Simulation summary

According to DFT (r2SCAN), the C-for-Si substitution in the near-interface region of the SiO2/4H-SiC(1-100) stack (4-fold C-coordinated site in 4H-SiC, 2.0 Å away from interface 1) (remark: one site in one model; one charge is only metastable; includes a wider rearrangement of the stack; the same calculation in HSE06 missed its lab check) has a thermodynamic charge-state transition energy (+2/+1) measured from the valence band top of 4H-SiC of -1.40 eV.